CsIF in I4/mmm, No. 139 / DFT (r2SCAN) / mean electron mass 1.07 m_e
SrNa2SiS3Se in Cm / DFT (r2SCAN) / lowest optical phonon at the zone centre (negative if imaginary) 69.85 cm⁻¹ / mean electronic relative permittivity 4.284 / long-wavelength refractive index (mean over directions) 2.070
ordered In₀.₂₅Ga₀.₅Al₀.₂₅As in Pmm2, No. 25 / MACE-MPA-0 (machine-learned potential) / volume 25.0 Å³/atom
RbLi₂YCl₆ in R-3, No. 148, +5.4% shear, axes [0001] and [1-100] / hybrid DFT (HSE06) / lowest optical phonon at the zone centre (negative if imaginary) 36.14 cm⁻¹
FrLaO2 in P63/mmc / DD-r2SCANH+SOC / theoretical band gap 5.04 eV
ordered Cs₀.₅Rb₀.₅CaSb in P4mm, No. 99 / HISS+SOC / theoretical smallest direct gap 2.346 eV
SnSi₆C in P-42m, No. 111, biaxially strained by +2.4% in the (001) plane / BLYP / volume 20.5 Å³/atom
Na₃MnH₆ in R-3, No. 148 / HSEsol / lowest optical phonon at the zone centre (negative if imaginary) -53.53 cm⁻¹